Calculated properties

Calculations on an O atom (bonded to 1 In and 2 Ga; 2.79 Å from the defect) at an O vacancy (charge +2; the missing O was bonded to 1 In and 2 Ga; nearest metals Ga at 1.9 Å, In at 2.2 Å, Ga at 2.3 Å, Ga at 3.2 Å and Ga at 3.3 Å) in amorphous In-Ga oxide (In:Ga = 1:5) with HSE06 on r2SCAN geometries (remark: such values missed their lab check; a learned potential made the glass) yield a NQCC C_Q for ¹⁷O of 6.16 MHz.

With HSE06 on r2SCAN geometries, we obtain for an O atom (bonded to 2 In, 1 Ga and 1 Zn; to 1 In, 1 Ga and 1 Zn without the defect; 2.92 Å from the defect) at an O vacancy holding two H (charge 0; as two H on metals; the missing O was bonded to 1 In, 1 Ga and 1 Zn; nearest metals Ga at 1.8 Å, Zn at 1.9 Å, In at 2.2 Å, Ga at 3.2 Å and Ga at 3.5 Å) in amorphous phase of In-Ga-Zn-O with 3:2:1 cation stoichiometry (remark: such values missed their lab check; a learned potential made the glass; the sign means little, as η is near 1) a NQCC C_Q for ¹⁷O of 3.62 MHz.

Calculations on an O atom (bonded to 3 In at 2.05 to 2.08 Å) in amorphous In-Ga-Zn oxide (In:Ga:Zn = 2:1:3) (defect-free, quenched sample 5) with r2SCAN with semicore states (remark: such values missed their lab check; a learned potential made the glass) yield a NQCC C_Q for ¹⁷O of 5.75 MHz.

Calculations on an O atom (bonded to 1 In, 2 Ga and 1 Zn; 3.41 Å from the defect) at interstitial H (charge +1; as a hydroxyl; nearest metals Zn at 2.5 Å, In at 2.7 Å, Zn at 2.7 Å, In at 2.8 Å and Ga at 3.1 Å) in amorphous phase of In-Ga-Zn-O with 2:3:1 cation stoichiometry with DFT-r2SCAN (remark: such values missed their lab check; a learned potential made the glass; includes a lasting rearrangement of the glass) yield a NQCC C_Q for ¹⁷O of -3.02 MHz and an electric-field-gradient (EFG) asymmetry η of 0.36.

With LAK on r2SCAN geometries, we obtain for an O atom (bonded to 2 Ga and 1 Zn; 3.64 Å from the defect) at an O vacancy holding two H (charge +2; as one H on metal and a hydroxyl; the missing O was bonded to 2 Ga and 1 Zn; nearest metals Ga at 1.5 Å, Zn at 2.4 Å, Ga at 2.5 Å, Zn at 3.1 Å and Zn at 3.3 Å) in amorphous Ga-Zn oxide (Ga:Zn = 1:1) (remark: such values missed their lab check; a learned potential made the glass) a NQCC C_Q for ¹⁷O of 4.65 MHz.

Calculations on an O atom (bonded to 2 In and 1 Ga; 3.71 Å from the defect) at interstitial H (charge +1; as a hydroxyl; nearest metals In at 2.6 Å, Ga at 2.6 Å, In at 2.7 Å, In at 2.8 Å and In at 3.5 Å) in amorphous ternary oxide containing indium and gallium in a mole ratio of 2 to 1 with HSE06 on r2SCAN geometries (remark: such values missed their lab check; a learned potential made the glass) yield a NQCC C_Q for ¹⁷O of 6.04 MHz.

With LAK on r2SCAN geometries, we obtain for an O atom (neighbours Ga at 1.84 Å (which has 4 O), Ga at 1.89 Å (4 O), Ga at 1.92 Å (4 O); 2.33 Å from the defect) at an O vacancy (charge +2; the missing O was bonded to 3 Ga; nearest metals Ga at 1.9 Å, Ga at 2.2 Å, Ga at 2.3 Å, Ga at 3.0 Å and Ga at 3.5 Å) in amorphous ternary oxide containing gallium and zinc in a mole ratio of 5 to 1 (remark: such values missed their lab check; a learned potential made the glass) a NQCC C_Q for ¹⁷O of 6.00 MHz and an electric-field-gradient (EFG) asymmetry η of 0.56.

Calculations on an O atom (neighbours Zn at 1.90 Å (which has 4 O), Zn at 1.92 Å (4 O), Zn at 2.02 Å (5 O), Zn at 2.16 Å (5 O); 3.2 Å from the defect) at interstitial H (charge -1; as H on metal; nearest metals Zn at 1.7 Å, Ga at 1.7 Å, Ga at 3.2 Å, Ga at 3.3 Å and Ga at 3.4 Å) in amorphous Ga-Zn oxide (Ga:Zn = 2:1) with HSE06 on r2SCAN geometries (remark: such values missed their lab check; a learned potential made the glass; usually not the lowest form at this charge; includes a lasting rearrangement of the glass) yield a NQCC C_Q for ¹⁷O of 2.47 MHz and an electric-field-gradient (EFG) asymmetry η of 0.22.

Calculations on an O atom (bonded to 3 In and 1 Ga; 3.38 Å from the defect) at an O vacancy with one H 4.1 Å away (charge -1; as H on metal; the missing O was bonded to 2 Ga and 1 Zn; the metals nearest to the vacant site are In at 2.0 Å, In at 2.1 Å, In at 2.4 Å, Ga at 2.8 Å and Ga at 3.5 Å) in amorphous InGaZnO4 with DFT-r2SCAN (remark: such values missed their lab check; a learned potential made the glass; it may ionize in a larger cell; metals trap two of the electrons, and in HSE06 such forms are almost never as stable as charge +1) yield a NQCC C_Q for ¹⁷O of -2.39 MHz and an electric-field-gradient (EFG) asymmetry η of 0.83.

Calculations on an O atom (bonded to 1 In, 1 Ga and 1 Zn; 2.99 Å from the defect) at interstitial H (charge +1; as a hydroxyl; nearest metals Ga at 2.4 Å, Zn at 2.5 Å, Ga at 3.1 Å, Ga at 3.2 Å and Ga at 3.3 Å) in amorphous phase of In-Ga-Zn-O with 1:4:1 cation stoichiometry with HSE06 on r2SCAN geometries (remark: such values missed their lab check; a learned potential made the glass; includes a lasting rearrangement of the glass) yield a NQCC C_Q for ¹⁷O of 4.41 MHz.

Calculations on an O atom (bonded to 4 Zn; 3.34 Å from the defect) at interstitial H (charge -1; as a hydroxyl; nearest metals Zn at 2.4 Å, Zn at 2.4 Å, Zn at 2.4 Å, Zn at 2.7 Å and Ga at 2.9 Å) in amorphous ternary oxide containing gallium and zinc in a mole ratio of 1 to 2 with DFT-r2SCAN (remark: such values missed their lab check; a learned potential made the glass; it may ionize in a larger cell; metals trap two of the electrons, and in HSE06 such forms are almost never as stable as charge +1; includes a lasting rearrangement of the glass) yield a NQCC C_Q for ¹⁷O of -1.20 MHz and an electric-field-gradient (EFG) asymmetry η of 0.83.

With LAK on r2SCAN geometries, we obtain for an O atom (bonded to 2 In and 2 Zn; 3.63 Å from the defect) at interstitial H (charge +1; as a hydroxyl; nearest metals Zn at 2.5 Å, In at 2.6 Å, In at 2.7 Å, In at 3.1 Å and Zn at 3.1 Å) in amorphous ternary oxide containing indium and zinc in a mole ratio of 2 to 1 (remark: such values missed their lab check; a learned potential made the glass; includes a lasting rearrangement of the glass; the sign means little, as η is near 1) a NQCC C_Q for ¹⁷O of 2.12 MHz.